[r2SCAN meta-GGA] Ni2Al3 (P-3m1, #164), Pt diffusion by exchange with a vacancy, occupying the Ni lattice site, associated with a missing Ni atom: magnetic moment of Pt at the transition state = 0 Bohr magnetons, saddle-point relaxation volume = 6.4 Å3, shortest Pt–Al separation in the transition-state geometry = 2.38 Å, shortest Pt–Ni separation in the transition-state geometry = 2.86 Å